{"compound": "PbGe", "space_group": "F-43m", "system": "P substituting for Ge, 1 in 16", "method": "MACE-MPA-0 (machine-learned potential)", "substitution energy [eV]": -0.24}